{"compound": "amorphous SiO₂ surface with Si-CH₃ species at an areal density of 4.1 nm⁻²", "system": "surface O atom (bonded to 2 Si, and to Al of the adsorbate; 1.5 Å below the adsorbate-free surface's top heavy atom) beside intact adsorbed AlMe3, adsorbate coverage of 0.69 per nm²", "method": "r2SCAN+rVV10", "remark": "one small patch, and a learned potential made the glass; at best metastable, as a reacted form is lower", "d_min(O–Si) [angstrom]": 1.64, "max. O-Si bond distance [angstrom]": 1.66, "O(surface)-Al(adsorbate) bond distance [angstrom]": 2.11}
{"compound": "wurtzite Al₀.₇₅Sc₀.₂₅N alloyed with Zn and Ti at 8.33% and 8.33% of the cation sites, respectively", "system": "zero stress, one Al₂₈Sc₁₂Ti₄Zn₄N₄₈ special quasirandom structure (SQS), single-domain", "method": "DFT (LDA)", "remark": "not checked against measurements", "elastic stiffness constant C11 [GPa]": 306, "elastic stiffness constant C12 [GPa]": 157, "elastic stiffness constant C13 [GPa]": 141, "elastic stiffness constant C33 [GPa]": 196, "elastic stiffness constant C44 [GPa]": 94}
{"compound": "Σ3 (111)[1-10] symmetric tilt grain boundary in CsCl-type NiAl", "method": "PBEsol + Landauer transport", "remark": "the same calculation in r2SCAN missed its lab check on pure metals' clean boundaries", "resistance–area product (RA) [fΩ m²]": 0.681, "mean electron reflectance [%]": 42.4, "Landauer conductance per unit cross-sectional area [×10¹⁵ S/m²]": 0.6235}
{"compound": "amorphous InGaZnO4 (cooled at 270 K/ps)", "system": "O atom (bonded to 1 In, 1 Ga and 1 Zn; 3.71 Å from the defect) at an O vacancy holding one H (charge -1; as H on metal; the missing O was bonded to 2 In, 1 Ga and 1 Zn; nearest metals In at 1.9 Å, Ga at 1.9 Å, Zn at 2.0 Å, In at 2.7 Å and Ga at 3.6 Å)", "method": "HSE06 on r2SCAN geometries", "remark": "such values missed their lab check; a learned potential made the glass; it may ionize in a larger cell; metals trap two of the electrons, and in HSE06 such forms are almost never as stable as charge +1", "¹⁷O quadrupole coupling constant (C_Q) [MHz]": 5.78}